First-principles data

Within ωB97X-D3(BJ), the vapor-phase ligand metathesis of GeH₃Cl with AlH₃ giving GeH₄ and AlH₂Cl is found to have a length of the new germanium–hydrogen bond in the first reaction product of 1.53 Å, a BO_Mayer(Ge–H) of the new bond in product 1 of 0.96, a partial atomic charge (Hirshfeld) on Ge in product 1 of 0.24 e, an Al-Cl bond length in the second product (bond formed by the reaction) of 2.10 Å, a second-product Mayer bond order for the newly created Al–Cl bond of 1.18 and a net charge on Al in the second product from Hirshfeld population analysis of 0.52 e.

Within ωB97X-D3(BJ), the transition state of the gas-phase oxidative addition Pt(CH2CHCH2)2 + GeH4 → PtH(CH2CHCH2)2(GeH3) (singlet path) is found to have a Ge···H separation in the bond undergoing cleavage of 1.60 Å, a MBO(Ge–H) for the breaking bond of 0.76, a length of the developing platinum–germanium bond of 2.84 Å, a MBO(Pt···Ge) for the bond being formed of 0.24, a length of the developing platinum–hydrogen bond of 1.86 Å and a MBO(Pt···H) for the bond being formed of 0.20.

the transition state in the aqueous cleavage of the Ge-H bond of GeH2(SiH3)-H (a cluster model of SiGe) by water (helped by H3PO4) (3 further explicit waters, etchant at 1 mol/L, direct path with no adduct; at this point: Ge-O forms, Ge-H breaks and 2 H transfers) was studied in B3LYP-D4/C-PCM, where its germanium–hydrogen separation along the bond to the leaving group equals 1.817 Å, its magnitude of the imaginary wavenumber equals 710 cm-1, its r(Ge–O, forming) equals 2.258 Å and its forming bond–leaving group bond angle equals 174 °.